DFT results

According to PBEsol on HSE06 geometries, a Si dangling bond (backed by three Si, a model of the Pb1 centre) with added S (charge -1; at the interface; nearest its centre are S at 1.0 Å, Si at 1.0 Å and Si at 2.5 Å) in a stack of SiO2/Si(001) (remark: atoms' shifts narrowly missed their lab check; one small model of the interface) has a defect-induced initial-state ΔE_B(O 1s) for one atom at a distance of 3.5 Å from the defect center of -0.52 eV, an initial-state O 1s BE shift due to the defect for the atom with the 3rd highest of 3 distinct values 3.7 Å from its center of -0.55 eV, an initial-state contribution to the defect-induced O 1s binding-energy shift ΔE_B of an individual atom 3.7 Å from the defect center (algebraically 2nd highest of 3 distinct shifts at that distance) of -0.43 eV, an initial-state contribution to the defect-induced O 1s binding-energy shift ΔE_B of an individual atom 3.7 Å from the defect center (algebraically largest of 3 distinct shifts at that distance) of -0.35 eV, a defect-induced initial-state O 1s binding-energy shift averaged over 2 atoms 3.8 Å from the defect center of -0.47 eV and a defect-induced initial-state ΔE_B(O 1s) for one atom at a distance of 3.9 Å from the defect center of -0.41 eV.